Calculated properties

Compound & Symmetry & Theory & Stiffness coefficient c11 [GPa] & Stiffness coefficient c12 [GPa] & Stiffness coefficient c13 [GPa] & Stiffness coefficient c33 [GPa] & Stiffness coefficient c44 [GPa] & Stiffness coefficient c66 [GPa] \\
\hline
PtPb2 & I4/mcm & r2SCAN & 114 & 65.4 & 64.4 & 132 & 8.9 & 15.8 \\